Simulation summary

K<sub>2</sub>HgTiTe<sub>4</sub> in I-42m, No. 121 by DFT-PBE -> cell volume per atom 34.6 Å^3/atom